First-principles data

VP4 (space group C2/c), +1.5% biaxial strain in the (100) plane, other dimensions held; DFT-r2SCAN (remark: doubtful); energy relative to the unstrained structure 5.771 meV atom⁻¹